bare hexagonal La₂O₃(0001) surface, surface O atom (bonded to 3 La, and to Si of the adsorbate; 0.5 Å above the adsorbate-free surface's top heavy atom) beside reacted Si2H6 (split into SiH3 (on O) and SiH3 (on La)), surface concentration Γ = 0.83 nm⁻² / PBEsol ΔSCF on r2SCAN+rVV10 geometries (remark: its lab check passed, but had no case like this; the substrate's O line converged slowly; other products may be lower; a little less sure, as it converged slowly) / core-level O 1s binding-energy shift (relative to the substrate's own line): 2.09 eV
amorphous HfO₂ surface at a coverage of 6.7 F atoms per nm², O atom (bonded to C, and to Hf of the surface) of intact adsorbed acetic acid, surface concentration Γ = 0.84 nm⁻² / PBEsol ΔSCF on r2SCAN+rVV10 geometries (remark: not checked against measurements; one small patch, and a learned potential made the glass; the surface is metastable, as it has a lower form; at best metastable, as a reacted form is lower; a bond of the surface opens) / core-level O 1s binding-energy shift (relative to O bonded to C in gaseous AcOH): 0.51 eV